We ran PET-MAD-S 1.6 (machine-learned potential) on Pt4CuAg3Bi8 (P-3m1) and found that its E_form is -0.13 eV atom⁻¹.
We ran HSE12s on Lu substituting for Pt in A15 Nb3Pt (Pm-3n) (1 in 8) and found that its N(E) within ~0.4 eV of EF is 0.781 states/eV per atom.
We ran DFT-PBEsol on a (10-10)-oriented film of Zr8NO2 (≈12-Å-thick layer with the outermost O substituted by C, indices in the ordered crystal's lattice basis) and found that its electron work function is 3.65 eV.
We ran rev-vdW-DF2 on a (110)-oriented film of Y2CuGa (thickness t ≈ 7 Å) and found that its calculated energy band gap is 0.00 eV.
When Cd substituting for Au in Ba2AuZn3 (Fmmm) (1 in 4) is calculated with DFT-r2SCAN, the substitution energy E_sub is 0.97 eV.
When an In atom occupying a Zn lattice site (In_Zn) in Sc4Co3Zn (P4/mmm) (substitution level 1/4) is calculated with SOGGA (remark: doubtful: it includes the strain energy of another functional's geometry), the substitution energy E_sub is -0.29 eV.
When Ti2PdSi2 (C2/m) is calculated with AM05, the N(E) within ~0.4 eV of EF is 0.625 states/eV per atom.
When ZrTiN (001) (C2/m) (t_film = 19.7 Å) is calculated with DFT-HSE06 (remark: doubtful: it includes the strain energy of another functional's geometry), the surface energy per unit area is 1.86 J/m2.
We ran DFT-r2SCAN on Zr2PdAu (P4/mmm) and found that its lattice parameter along the a axis is 4.345 angstrom and its unit-cell parameter c is 3.994 angstrom.
We ran PET-OMat-S+D3(BJ) (machine-learned potential) on Ba2InO3Br (100) (P4/nmm) (t_film = 10.6 Å) and found that its surface energy per unit area is 0.82 J/m2.
We ran DFT-r2SCAN on CoPt3 (100) (I4/mmm) (t_film = 5.7 Å) and found that its total magnetic moment per atom is 0.78 μB per atom.
We ran GW (G₀W₀@r2SCAN) on Ga5AlAs5Sb (Cm) and found that its calculated largest eigenvalue gap in the neighborhood of the Fermi level is 1.330 eV and its calculated occupied-unoccupied gap is 1.330 eV.
When CaMg2Cu2 (010) (C2/m) (t_film = 8.1 Å) is calculated with DFT-r2SCAN, the electron work function is 3.48 eV.
We ran r2SCAN+SOC on the (110) surface of La4YCu5 (P4/mmm) (5.0 Å film) and found that its N(E) within ~0.2 eV of EF is 1.212 states/eV per atom.
We ran rVV10 on a two-dimensional structure of HgPF6Br (P1) (1-layer slab) and found that its electron band mass is 0.52 m₀.
When a sheet of YInI6 is calculated with DFT-HSE06, the calculated largest eigenvalue gap in the neighborhood of the Fermi level is 2.766 eV and the calculated occupied-unoccupied gap is 2.766 eV.
We ran DFT-PBEsol on ordered TaW4.5Mo0.5 (10-10) (P-3m1) (t_film = 3.9 Å) and found that its electron work function is 4.33 eV.
We ran DFT-HSE06 on a neutral vacancy on the Ga sublattice (V_Ga) in LiCd2GaS4 (I-42m) (pure-element reservoirs, 32-atom supercell) (remark: doubtful: it includes the strain energy of another functional's geometry) and found that its ΔEf is 6.93 eV.
When LaAgZn2 (110) (Fm-3m) (t_film = 12.1 Å) is calculated with DFT-r2SCAN, the mean nearest-neighbour distance is 2.903 angstrom, the geometric slab thickness excluding atomic radii is 10.40 angstrom and the shortest interatomic distance d_min is 2.767 angstrom.
We ran DFT-PBEsol on neutral N in an interstitial position (N_i) in Zr6FeGa2 (P-62m) (pure-element reservoirs, 27-atom supercell) and found that its ΔEf is -2.72 eV.
We ran HISS on WAlO4 (C2/m) and found that its calculated largest eigenvalue gap in the neighborhood of the Fermi level is 2.904 eV and its calculated occupied-unoccupied gap is 2.904 eV.
When ordered Rb2S0.5Se0.5 (101) (P4/mmm) (t_film = 4.5 Å) is calculated with DFT-r2SCAN, the surface energy per unit area is 0.17 J/m2.
When a vanadium atom occupying a Sc lattice site in 2H-ScCuO2 (substitution level 1/8) is calculated with DFT-PBEsol, the total magnetic moment per cell is 2 μB and the maximum local spin moment is 1.585 μB.
When rocksalt YSb (001) (Fm-3m) (t_film = 18.4 Å) is calculated with DFT-r2SCAN, the electron work function is 4.14 eV.